When an ordered monolayer of the phosphonic acid C11H25O4P (R-PO(OH)2 → RPO3H* + ½ H2, R = 11-hydroxyundecyl) on clean Ag(111) single-crystal surface is calculated with BEEF-vdW on rev-vdW-DF2 geometries (remark: not checked against measurements; a small difference, which magnifies errors), the ΔE per added molecule (3.47 → 3.97 molecules/nm², ΔE < 0 favorable) is -1.5 eV and the ΔE per added molecule (3.97 → 4.63 molecules/nm², ΔE < 0 favorable) is -0.4 eV.
We ran rev-vdW-DF2 on a cluster of 2 Bi atoms on the bare GaN(10-10) surface (before reaction with the surface) (remark: the same calculation in r2SCAN+rVV10 missed its lab check) and found that its heaped or upright minus flat-lying energy difference is 2.47 eV.